Calculations on a substitutional gold impurity (Au_{C}) in C in Fd-3m (charge 0, spin 3/2, about Td symmetry, nucleus: Au with 4 C at 1.91 Å, part of the defect and with the most spin) with DD-PBE0 on HSE06 geometries yield a net spin on the atom (in its Voronoi cell) of 0.639 electrons. With r²SCAN on HSE06 geometries, we obtain for a substitutional magnesium impurity at the silicon site next to a fluorine interstitial (Mg_{Si}–Fᵢ) in 4H-SiC in P6₃mc (4H polytype, charge 0, spin 1/2, on the quasi-cubic site of Si, about Cs symmetry, nucleus: C with 3 Si at 1.85 to 1.86 Å and 1 Mg at 2.19 Å, with the most spin) a net spin on the atom (in its Voronoi cell) of 0.584 electrons. Calculations on a substitutional bismuth impurity next to a substitutional tellurium impurity (Bi_{Si}–Te_{Si}) in Si (charge 0, spin 1/2, about C3v symmetry, nucleus: Si with 3 Si at 2.33 to 2.34 Å and 1 Te at 2.58 Å, with the most spin, mean of 3 alike) with r²SCAN on HSE06 geometries (remark: probably depends on the cell's size) yield a net spin on the atom (in its Voronoi cell) of 0.092 electrons. With PBEsol on HSE06 geometries, we obtain for a substitutional aluminum impurity at the gallium site next to a substitutional titanium impurity at the gallium site (Al_{Ga}–Ti_{Ga}) in monoclinic Ga₂O₃ (charge 0, spin 1/2, on the Ga site with 6 O at a mean 2.00 Å and the Ga site with 6 O at a mean 2.00 Å, about C1 symmetry, nucleus: Ga with 4 O at 1.83 to 1.87 Å, 3.29 Å from the atom with the most spin) a net spin on the atom (in its Voronoi cell) of 0.003 electrons. Calculations on C on N's site next to Si on N's site in beta-Si3N4 in P63/m (charge -1, spin 1/2, on the N site with 3 Si at a mean 1.73 Å and the N site with 3 Si at a mean 1.73 Å, about C1 symmetry, nucleus: Si with 4 N at 1.69 to 1.73 Å, 2.99 Å from the atom with the most spin) with HSE06 hybrid DFT (remark: this charge is never the stable one) yield a net spin on the atom (in its Voronoi cell) of 0.012 electrons, a net s spin on the atom (in its PAW sphere) of 0.005 electrons, a net p spin on the atom (in its PAW sphere) of 0.004 electrons and a net d spin on the atom (in its PAW sphere) of 0.001 electrons. Calculations on a substitutional silicon impurity at the lanthanum site (Si_{La}) in hexagonal La₂O₃ in P-3m1 (charge 0, spin 1/2, about Cs symmetry, nucleus: La with 7 O at 2.33 to 2.76 Å, 3.86 Å from the atom with the most spin, mean of 2 alike) with DD-PBE0 on HSE06 geometries (remark: this charge is never the stable one; probably depends on the cell's size) yield a net spin on the atom (in its Voronoi cell) of 0.005 electrons. Calculations on a substitutional silicon impurity at the hafnium site next to a substitutional tantalum impurity at the hafnium site (Si_{Hf}–Ta_{Hf}) in HfO₂ in Pca2₁ (charge -2, spin 1/2, about C1 symmetry, nucleus: Hf with 7 O at 2.05 to 2.30 Å, 3.47 Å from the atom with the most spin) with PBEsol on HSE06 geometries (remark: the electron may be partly the host's own) yield a net spin on the atom (in its Voronoi cell) of 0.004 electrons. With r²SCAN on HSE06 geometries, we obtain for a substitutional ruthenium impurity (Ru_{Ge}) in Ge (at the measured lattice, charge -1, spin 1/2, about C3v symmetry, nucleus: Ge with 4 Ge at 2.44 to 2.45 Å, 10.16 Å from the atom with the most spin, mean of 3 alike) (remark: sensitive to the k-mesh) a net spin on the atom (in its Voronoi cell) of 0.009 electrons. Calculations on a substitutional copper impurity at the gallium site (Cu_{Ga}) in GaP (charge 0, spin 1, about C3v symmetry, nucleus: P with 4 Ga at 2.36 to 2.38 Å, 5.92 Å from the atom with the most spin, mean of 6 alike) with DD-PBE0 on HSE06 geometries (remark: sensitive to the k-mesh) yield a net spin on the atom (in its Voronoi cell) of 0.039 electrons. Calculations on Sn on Ge's site next to a vacancy of Si in zinc-blende SiGe in F-43m (an ordered alloy, charge +1, spin 1/2, about Cs symmetry, nucleus: Si with 4 Ge at 2.39 to 2.40 Å, 2.4 Å from the atom with the most spin, mean of 2 alike) with HSE06 hybrid DFT (remark: sensitive to the k-mesh) yield a net spin on the atom (in its Voronoi cell) of 0.037 electrons, a net s spin on the atom (in its PAW sphere) of 0.001 electrons, a net p spin on the atom (in its PAW sphere) of 0.011 electrons and a net d spin on the atom (in its PAW sphere) of 0.003 electrons. With PBEsol on HSE06 geometries, we obtain for Ga on As's site next to Si on As's site in zinc-blende GaAs in F-43m (charge +1, spin 1, about Cs symmetry, nucleus: As with 4 Ga at 2.42 to 2.47 Å, 4.03 Å from the atom with the most spin, mean of 2 alike) (remark: the ground state is unsure; a mean over unlike nuclei or directions; not a gapped ground state in this method) a net spin on the atom (in its Voronoi cell) of 0.053 electrons. With DD-PBE0 on HSE06 geometries, we obtain for a substitutional tantalum impurity at the aluminum site (Ta_{Al}) in AlN (charge +1, spin 1/2, about Cs symmetry, nucleus: Ta with 5 N at 1.96 to 2.78 Å, part of the defect and with the most spin) a net spin on the atom (in its Voronoi cell) of 0.671 electrons. With r²SCAN on HSE06 geometries, we obtain for a substitutional chlorine impurity at the oxygen site next to a substitutional fluorine impurity at the oxygen site (Cl_{O}–F_{O}) in monoclinic ZrO₂ in P2₁/c (charge +1, spin 1/2, on the O site with 3 Zr at a mean 2.09 Å and the O site with 3 Zr at a mean 2.09 Å, about C1 symmetry, nucleus: Zr with 5 O at 2.11 to 2.21 Å, 1 F at 2.30 Å and 1 Cl at 2.45 Å, with the most spin) a net spin on the atom (in its Voronoi cell) of 0.412 electrons. With HSE06 hybrid DFT, we obtain for a substitutional lanthanum impurity at the hafnium site (La_{Hf}) in HfSiO₄ in I4₁/amd (charge +1, spin 1, about C1 symmetry, nucleus: Hf with 8 O at 2.04 to 2.29 Å, 2.08 Å from the atom with the most spin, mean of 2 alike) (remark: the defect's images may have set the spin's place) a net spin on the atom (in its Voronoi cell) of -0.013 electrons, a net p spin on the atom (in its PAW sphere) of -0.001 electrons and a net d spin on the atom (in its PAW sphere) of -0.013 electrons. Calculations on a substitutional ruthenium impurity at the titanium site (Ru_{Ti}) in rutile (TiO₂) (charge +2, spin 1, about C2 symmetry, nucleus: Ru with 6 O at 1.80 to 2.07 Å, part of the defect and with the most spin) with r²SCAN on HSE06 geometries yield a net spin on the atom (in its Voronoi cell) of 1.309 electrons. With HSE06 hybrid DFT, we obtain for a substitutional germanium impurity at the silicon site next to a potassium interstitial (Ge_{Si}–Kᵢ) in quartz (SiO₂) in P3₂21 (charge 0, spin 1/2, about C1 symmetry, nucleus: Si with 4 O at 1.60 to 1.65 Å, 3.3 Å from the atom with the most spin) (remark: this charge is never the stable one) a net spin on the atom (in its Voronoi cell) of 0.004 electrons, a net s spin on the atom (in its PAW sphere) of 0.001 electrons, a net p spin on the atom (in its PAW sphere) of 0.001 electrons and a net d spin on the atom (in its PAW sphere) of 0.001 electrons.